First-principles data

- InGaZnO₄ (amorphous, low density, 5.53 g/cm³), O atom (bonded to 3 In and 1 Zn; 2.91 Å from the defect) at an O vacancy holding one H (charge -1; as H on metal; the missing O was bonded to 3 In and 1 Ga; nearest metals Zn at 1.4 Å, In at 1.8 Å, In at 2.3 Å, Ga at 3.0 Å and Ga at 3.5 Å): r2SCAN (remark: not checked against measurements; a learned potential made the glass; metals trap two of the electrons, and in HSE06 such forms are almost never as stable as charge +1; includes a lasting rearrangement of the glass; without the cell's charged background, about 0.2 eV higher per unit of positive charge; with the core hole its sign may differ) initial-state O 1s binding-energy shift (relative to its element's mean in the defect-free film) 0.23 eV, initial-state O 1s binding-energy shift (relative to the same atom without the defect) 0.26 eV
- amorphous oxide with a metal composition of In:Ga:Zn = 3:2:1, O atom (bonded to 4 In; 3.26 Å from the defect) at interstitial H (charge -1; as H on metal; nearest metals In at 1.7 Å, Zn at 2.8 Å, In at 3.1 Å, Ga at 3.2 Å and Ga at 3.2 Å): r2SCAN (remark: not checked against measurements; a learned potential made the glass; usually not the lowest form at this charge; without the cell's charged background, about 0.2 eV higher per unit of positive charge; with the core hole its sign may differ) initial-state O 1s binding-energy shift (relative to its element's mean in the defect-free film) -0.42 eV, initial-state O 1s binding-energy shift (relative to the same atom without the defect) -0.12 eV
- amorphous oxide with a metal composition of In:Ga:Zn = 2:1:1, O atom (bonded to 3 In and 1 Ga; 2.46 Å from the defect) at interstitial H (charge +1; as a hydroxyl; nearest metals Zn at 2.4 Å, Ga at 2.5 Å, In at 2.6 Å, In at 2.7 Å and In at 2.7 Å): r2SCAN (remark: not checked against measurements; a learned potential made the glass; without the cell's charged background, about 0.2 eV higher per unit of positive charge; with the core hole its sign may differ) initial-state O 1s binding-energy shift (relative to its element's mean in the defect-free film) -0.03 eV, initial-state O 1s binding-energy shift (relative to the same atom without the defect) 0.16 eV
- amorphous In-Ga oxide (In:Ga = 3:1), O atom (bonded to 2 In and 1 Ga; 2.89 Å from the defect) at an O vacancy holding two H (charge +2; as one H on metal and a hydroxyl; the missing O was bonded to 1 In and 2 Ga; nearest metals In at 1.8 Å, Ga at 1.8 Å, Ga at 2.7 Å, Ga at 2.9 Å and Ga at 3.5 Å): r2SCAN (remark: not checked against measurements; a learned potential made the glass; without the cell's charged background, about 0.2 eV higher per unit of positive charge; with the core hole its sign may differ) initial-state O 1s binding-energy shift (relative to its element's mean in the defect-free film) -0.20 eV, initial-state O 1s binding-energy shift (relative to the same atom without the defect) 0.07 eV
- In-Zn-O in the amorphous phase (In:Zn at. ratio 1:3), O atom (bonded to 2 In and 2 Zn; 3.77 Å from the defect) at interstitial H (charge +1; as a hydroxyl; nearest metals Zn at 2.4 Å, Zn at 2.4 Å, Zn at 2.4 Å, In at 2.5 Å and In at 2.7 Å): r2SCAN (remark: not checked against measurements; a learned potential made the glass; without the cell's charged background, about 0.2 eV higher per unit of positive charge; with the core hole its sign may differ) initial-state O 1s binding-energy shift (relative to its element's mean in the defect-free film) 0.06 eV, initial-state O 1s binding-energy shift (relative to the same atom without the defect) 0.08 eV
- amorphous In-Ga-Zn oxide (In:Ga:Zn = 2:2:1), O atom (bonded to 2 In, 1 Ga and 1 Zn; to 1 In, 1 Ga and 2 Zn without the defect; 3.22 Å from the defect) at interstitial H (charge +1; as a hydroxyl; nearest metals In at 2.5 Å, In at 2.7 Å, In at 2.7 Å, In at 2.7 Å and Zn at 2.7 Å): r2SCAN (remark: not checked against measurements; a learned potential made the glass; includes a lasting rearrangement of the glass; without the cell's charged background, about 0.2 eV higher per unit of positive charge; with the core hole its sign may differ) initial-state O 1s binding-energy shift (relative to its element's mean in the defect-free film) -0.51 eV, initial-state O 1s binding-energy shift (relative to the same atom without the defect) -0.39 eV
- amorphous oxide with a metal composition of In:Ga:Zn = 2:1:2, O atom (bonded to 3 In and 1 Ga; 2.99 Å from the defect) at an O vacancy holding one H (charge -1; as H on metal; the missing O was bonded to 1 In, 1 Ga and 1 Zn; nearest metals Ga at 1.9 Å, Zn at 1.9 Å, In at 2.2 Å, In at 3.5 Å and Ga at 3.5 Å): r2SCAN (remark: not checked against measurements; a learned potential made the glass; it may ionize in a larger cell; metals trap two of the electrons, and in HSE06 such forms are almost never as stable as charge +1; without the cell's charged background, about 0.2 eV higher per unit of positive charge; with the core hole its sign may differ) initial-state O 1s binding-energy shift (relative to its element's mean in the defect-free film) -0.14 eV, initial-state O 1s binding-energy shift (relative to the same atom without the defect) -0.31 eV
- amorphous In-Ga-Zn oxide (In:Ga:Zn = 1:1:2), O atom (bonded to 2 In and 2 Zn; 3.36 Å from the defect) at an O vacancy holding one H (charge +1; as H on metal; the missing O was bonded to 1 Ga and 2 Zn; nearest metals Ga at 1.8 Å, Zn at 2.0 Å, Zn at 2.5 Å, Zn at 3.5 Å and Zn at 3.7 Å): r2SCAN (remark: not checked against measurements; a learned potential made the glass; without the cell's charged background, about 0.2 eV higher per unit of positive charge; with the core hole its sign may differ) initial-state O 1s binding-energy shift (relative to its element's mean in the defect-free film) -0.40 eV, initial-state O 1s binding-energy shift (relative to the same atom without the defect) 0.17 eV
- amorphous In-Ga-Zn oxide (In:Ga:Zn = 5:1:3), O atom (bonded to 2 In and 1 Zn; 3.49 Å from the defect) at an O vacancy holding two H (charge +2; as one H on metal and a hydroxyl; the missing O was bonded to 3 In and 1 Ga; nearest metals Ga at 1.8 Å, In at 2.3 Å, In at 2.3 Å, In at 2.3 Å and In at 3.5 Å): r2SCAN (remark: not checked against measurements; a learned potential made the glass; without the cell's charged background, about 0.2 eV higher per unit of positive charge; with the core hole its sign may differ) initial-state O 1s binding-energy shift (relative to its element's mean in the defect-free film) -0.12 eV, initial-state O 1s binding-energy shift (relative to the same atom without the defect) 0.17 eV
- In-Zn-O in the amorphous phase (In:Zn at. ratio 5:1), O atom (bonded to 1 In and 2 Zn; 3.45 Å from the defect) at an O vacancy holding one H (charge +1; as H on metal; the missing O was bonded to 1 In and 2 Zn; nearest metals In at 1.8 Å, Zn at 2.1 Å, Zn at 2.7 Å, In at 3.6 Å and In at 3.6 Å): r2SCAN (remark: not checked against measurements; a learned potential made the glass; without the cell's charged background, about 0.2 eV higher per unit of positive charge; with the core hole its sign may differ) initial-state O 1s binding-energy shift (relative to its element's mean in the defect-free film) -0.03 eV, initial-state O 1s binding-energy shift (relative to the same atom without the defect) 0.51 eV
- amorphous Ga-Zn oxide (Ga:Zn = 1:1), O atom (bonded to 1 Ga and 2 Zn; 2.53 Å from the defect) at interstitial H (charge -1; as H on metal; nearest metals Ga at 1.6 Å, Zn at 2.4 Å, Ga at 3.0 Å, Ga at 3.2 Å and Zn at 3.3 Å): r2SCAN (remark: not checked against measurements; a learned potential made the glass; usually not the lowest form at this charge; without the cell's charged background, about 0.2 eV higher per unit of positive charge; with the core hole its sign may differ) initial-state O 1s binding-energy shift (relative to its element's mean in the defect-free film) -0.83 eV, initial-state O 1s binding-energy shift (relative to the same atom without the defect) -0.11 eV
- amorphous oxide with a metal composition of In:Ga:Zn = 3:1:1, O atom (bonded to 3 In; 3.20 Å from the defect) at interstitial H (charge -1; as a hydroxyl; nearest metals Ga at 2.3 Å, In at 2.5 Å, In at 2.5 Å, In at 2.8 Å and Ga at 2.9 Å): r2SCAN (remark: not checked against measurements; a learned potential made the glass; it may ionize in a larger cell; metals trap two of the electrons, and in HSE06 such forms are almost never as stable as charge +1; includes a lasting rearrangement of the glass; without the cell's charged background, about 0.2 eV higher per unit of positive charge; with the core hole its sign may differ) initial-state O 1s binding-energy shift (relative to its element's mean in the defect-free film) -0.29 eV, initial-state O 1s binding-energy shift (relative to the same atom without the defect) 0.12 eV
- In-Ga-O in the amorphous phase (In:Ga at. ratio 1:1), O atom (bonded to 3 In; 2.71 Å from the defect) at an O vacancy holding one H (charge -1; as H on metal; the missing O was bonded to 4 In; nearest metals In at 2.1 Å, In at 2.3 Å, In at 2.3 Å, In at 2.6 Å and Ga at 3.1 Å): r2SCAN (remark: not checked against measurements; a learned potential made the glass; it may ionize in a larger cell; metals trap two of the electrons, and in HSE06 such forms are almost never as stable as charge +1; without the cell's charged background, about 0.2 eV higher per unit of positive charge; with the core hole its sign may differ) initial-state O 1s binding-energy shift (relative to its element's mean in the defect-free film) -0.11 eV, initial-state O 1s binding-energy shift (relative to the same atom without the defect) 0.26 eV
- amorphous oxide with a metal composition of In:Ga:Zn = 1:3:6, O atom (bonded to 1 Ga and 3 Zn; to 1 Ga and 2 Zn without the defect; 3.56 Å from the defect) at an O vacancy holding two H (charge 0; as two H on metals; the missing O was bonded to 1 Ga and 3 Zn; nearest metals Zn at 2.0 Å, Zn at 2.1 Å, Ga at 2.6 Å, Zn at 2.8 Å and Zn at 3.3 Å): r2SCAN (remark: not checked against measurements; a learned potential made the glass; with the core hole its sign may differ) initial-state O 1s binding-energy shift (relative to its element's mean in the defect-free film) -0.14 eV, initial-state O 1s binding-energy shift (relative to the same atom without the defect) 0.02 eV
- amorphous oxide with a metal composition of In:Ga:Zn = 1:3:2, O atom (bonded to 1 In and 2 Ga; 1.85 Å from the defect) at interstitial H (charge -1; as a hydroxyl; nearest metals Zn at 2.3 Å, Ga at 2.4 Å, Ga at 2.4 Å, In at 2.8 Å and In at 3.2 Å): r2SCAN (remark: not checked against measurements; a learned potential made the glass; metals trap two of the electrons, and in HSE06 such forms are almost never as stable as charge +1; includes a lasting rearrangement of the glass; without the cell's charged background, about 0.2 eV higher per unit of positive charge; with the core hole its sign may differ) initial-state O 1s binding-energy shift (relative to its element's mean in the defect-free film) 0.36 eV, initial-state O 1s binding-energy shift (relative to the same atom without the defect) 0.30 eV
- Ga-Zn-O in the amorphous phase (Ga:Zn at. ratio 1:2), O atom (bonded to 2 Ga and 2 Zn; 3.71 Å from the defect) at an O vacancy (charge +2; the missing O was bonded to 1 Ga and 2 Zn; nearest metals Zn at 2.5 Å, Zn at 2.5 Å, Ga at 2.9 Å, Ga at 3.1 Å and Ga at 3.4 Å): r2SCAN (remark: not checked against measurements; a learned potential made the glass; includes a lasting rearrangement of the glass; without the cell's charged background, about 0.2 eV higher per unit of positive charge; with the core hole its sign may differ) initial-state O 1s binding-energy shift (relative to its element's mean in the defect-free film) 1.01 eV, initial-state O 1s binding-energy shift (relative to the same atom without the defect) 0.14 eV